Computed values

r2SCAN + spin-orbit coupling run on hexagonal Na1 Nb1 O2 (space group P63/mmc, no. 194) finished: VB spin splitting = 0.00 meV, VB spin-splitting coefficient α = 0.00 eV Å, SOC-induced conduction-band spin splitting = 0.00 meV, conduction-band spin-splitting coefficient α = 0.00 eV Å
r2SCAN run on tetragonal In6 Pt4 Y1 (space group I-42m, no. 121) finished: E_form = -0.71 eV/atom
r2SCAN run on monoclinic Ag2 Na2 Se4 U1 (space group C2/m, no. 12) finished: electron density-of-states effective mass = 2.8 m_e, N_C (300 K) = 1.2e+20 cm⁻³, ΔE to next CB (same spin) = 0.19 eV, absolute energy difference between the majority- and minority-spin conduction band edges = 0.79 eV, effective hole mass = 1.6 m_e, density of states effective mass of holes = 2.1 m_e
r2SCAN run on monoclinic Bi1 Ni1 Ti3 (space group P21/m, no. 11) finished: d(log moment)/d(log volume) = 3.56, bulk modulus B = 103 GPa
r2SCAN run on monoclinic Co1 Mg13 (space group C2/m, no. 12) finished: average Bader charge of Mg = 0.68 e, average Bader charge of Co = -7.60 e
r2SCAN run on HgB4O7 (space group Pmn21) finished: calculated smallest direct gap = 2.58 eV, bandgap calculated with spin–orbit coupling (SOC) = 2.37 eV
r2SCAN run on tetragonal Au2 Ga1 Sn1 Sr1 (space group P4/nmm, no. 129) finished: DOS at E_F = 0.42 per eV per atom
r2SCAN+U run on Na2BiMoF8 (space group P2/m) finished: magnitude of e²qQ/h at the Bi site = 205 MHz, highest nuclear quadrupole resonance frequency of bismuth = 34.1 MHz, electric field gradient V_zz at Mo = -9.05 ×10²¹ V/m², Mo quadrupolar asymmetry parameter η_Q = 0.39, magnitude of e²qQ/h at the Mo site = 4.81 MHz, highest nuclear quadrupole resonance frequency of molybdenum = 1.40 MHz